transition-state theory on ωB97M-V//r2SCAN+rVV10 with a CCSD(T) cluster correction gives the reaction BCl3(g) + H* → BCl2* + HCl(g) (exchange with a surface group; the two bonds swap partners) at a surface Si atom at a step's edge on H-passivated Si(001)-(2×1) with nonrebonded SB step edges (surface cell area 4.73 nm²) (remark: not checked against measurements) a log10 of the rate constant of crossing the barrier in s⁻¹ (from the adsorbed state, 800 °C) of 1.9 and a log10 of the rate constant of crossing the barrier in s⁻¹ (from the adsorbed state, 1000 °C) of 3.5. transition-state theory on ωB97M-V//r2SCAN+rVV10 gives the etch step (*O)3Si(OH) + HF(g) + H2O(g) → (*O)3SiF + H2O(g) + H2O(g) (HF replacing OH, with H2O as the proton's relay) on a-SiO2 with 4.1 OH/nm² (initial Si site coordination: 4 O at 1.60/1.63/1.64/1.64 Å, A_cell = 1.45 nm²) (remark: r2SCAN+rVV10 missed its lab check on barriers; one patch of a glass that a learned potential made; one site of one small amorphous model; the products lie above the transition state; the surface is metastable, as it has a lower form) a log10 of the rate constant of crossing the barrier in s⁻¹ (from the adsorbed state, 25 °C) of -0.8, a log10 of the rate constant of crossing the barrier in s⁻¹ (from the adsorbed state, 250 °C) of 4.7 and a log10 of the rate constant of crossing the barrier in s⁻¹ (from the adsorbed state, 600 °C) of 7.7.